initially bare wurtzite ZnO(10-10) after O → 2 Br substitution of 6.0 O per nm², 1.34 nm² cell by RPBE//r2SCAN+rVV10 → modification-induced vacuum level shift, measured against the potential deep inside the slab 1.25 eV
solid Ir(C15H26P)(CO) (C15H26P has SMILES CCP(CC)CC[c-]1c(C)c(C)c(C)c1C), molecular crystal, space group P21/c, 4 formula units per primitive cell by rev-vdW-DF2 (remark: this method missed its lab check on differences between like compounds; this functional's sublimation energies depend on the pseudopotentials) → magnitude of the static lattice energy (vibrations neglected) 134.8 kJ/mol, latent heat of sublimation at 298 K, estimated by subtracting 2RT from the static energy 129.8 kJ/mol, intermolecular cohesive energy (molecules fixed in their crystal conformation) 142.2 kJ/mol, energy change on relaxing an isolated molecule from its crystal geometry -7.4 kJ/mol
anatase-type TiO$_2$ doped with 1 Ti-site Y and 1 O-site Cl per 8 formula units, lowest arrangement found, stress-free, space group P1, the ideal anatase cell's axes a ≤ b by LDA (remark: not checked against measurements; functionals give different space groups; the cell is polar, so this may be a frozen ferroelectric's response; includes local shifts around the defects) → ionic polarization calculated from formal charges 8.6 μC/cm²
the reaction CH2NH2* → CH2* + NH2* on Al/Rh-terminated RhAl(110) by RPBE//rev-vdW-DF2 (remark: not checked against measurements) → reaction energy for separately adsorbed reactants and products 0.27 eV
monoclinic Al-Mo compound Al$_8$Mo$_3$ [C2/m, No. 12], aluminum-site vacancy (VAl), the 4i Al site whose nearest neighbor is Al at 2.65 Å, cell with β = 101° by PBEsol + defect scattering theory (remark: not checked against measurements; only the initial slope, as a whole at.% may add far less; may not be converged with the cell's size) → isotropic average of the dilute-limit defect resistivity per at.% 3680 μΩ cm per at.%
gas-phase reaction Ge(dmap)2 → Ge(dmap) + dmap, dmap: 1-dimethylamino-2-propoxo by PBE0-D3(BJ) → Ge-L bond length in the reactant (L = leaving ligand, bound through O) 1.870 Å, Ge-L bond length in the reactant (L = leaving ligand, bound through N) 2.388 Å, sum of Wiberg-Mayer bond orders to the leaving ligand 1.00, Bader charge of the leaving ligand in the reactant -0.62 e, non-ZPE-corrected dissociation energy to fragments in their unrelaxed geometries 427 kJ/mol
the gas-phase dissociative electron attachment e⁻ + GeMe(OH)2 → Ge(OH)2 + CH3⁻ by B2GP-PLYP-D3(BJ)//ωB97X-D3(BJ) (remark: not checked against measurements) → thermodynamic energy threshold E$_{thr}$ at 0 K 1.01 eV
O vacancy near the nitrided SiO$_2$/4H-SiC interface (polar faces), 2.3 Å into the amorphous SiO2 from interface 2, the C face, (000-1), of 4H-SiC against nitrided SiO2, at a site bonded to 2 Si by r²SCAN (remark: one site in one model; a metastable level in HSE06; the same calculation in HSE06 missed its lab check) → Fermi level above the 4H-SiC VBM at which charge states +1 and 0 have equal formation energy 0.22 eV
amorphous SiO2 with 4.1 OH per nm², etch step (*O)2Si(OH)2 + HCl(g) → (*O)SiCl(OH)2 + *OH (HCl breaking the Si-O back bond), at a site where one Si atom starts bonded to O at 1.60, O at 1.63, O at 1.64, O at 1.64 Å, 1.45 nm² cell by r2SCAN+rVV10 (remark: one patch of a glass that a learned potential made; one site of one small amorphous model; the surface is metastable, as it has a lower form) → r(Si-Cl) at the TS, bond formed 2.22 Å, r(O-H) at the TS, bond formed 0.99 Å, chlorine-hydrogen distance in the transition-state geometry, for the bond that breaks 2.10 Å, silicon-oxygen distance in the transition-state geometry, for the bond that breaks 2.13 Å, lower limit of the imaginary vibrational frequency at the transition state 86 cm^-1
amorphous Si$_3$N$_4$, surface groups: 4.3 NH$_2$/nm² + 4.3 NH/nm², reaction Hf(NEtMe)4 → HfC12H32N4* (in which the surface's N-Si bond parts; Hf(NEtMe)4 = tetrakis(ethylmethylamido)hafnium), 2.33 nm² cell, gas at 10 Pa by transition-state theory on HSE06-D3(BJ)//r2SCAN+rVV10 (remark: r2SCAN+rVV10 missed its lab check on sticking probabilities; its edge-sharing tetrahedra may be unusually reactive; one patch of a glass that a learned potential made; other bonds change too; the slab has a lower form; with estimated vibrations) → log10 of the net rate per site in s⁻¹ at 150 °C, ignoring competing reactions -6.9, log10 of the net rate per site in s⁻¹ at 250 °C, ignoring competing reactions -6.5, log10 of the net rate per site in s⁻¹ at 350 °C, ignoring competing reactions -6.3, log10 of the net rate per site in s⁻¹ at 450 °C, ignoring competing reactions -6.1
transition state for the gas-phase ligand-exchange reaction WCl$_6$ + AlH$_3$ → WHCl$_5$ + AlH$_2$Cl, singlet path by ωB97X-D3(BJ) → W-Cl distance (breaking bond) 2.44 Å, Mayer bond order of the breaking W–Cl bond 0.72, Al-H distance (breaking bond) 1.59 Å, Mayer bond order of the breaking Al–H bond 0.83, W···H separation in the nascent bond 3.08 Å, W–H Mayer bond order (forming bond) 0.13
a-In–Ga–Zn–O with cation ratio In:Ga:Zn = 2:1:2, O atom (bonded to 2 In and 2 Zn; 3.67 Å from the defect) (the lower in coupling of 2 such) at interstitial H (charge -1; as H on metal; nearest metals Zn at 1.6 Å, In at 2.0 Å, Zn at 2.8 Å, Zn at 3.5 Å and Zn at 3.6 Å) by r²SCAN (remark: such values missed their lab check; a learned potential made the glass; usually not the lowest form at this charge; the sign means little, as η is near 1) → C_Q(¹⁷O) 2.58 MHz, EFG asymmetry parameter η 0.91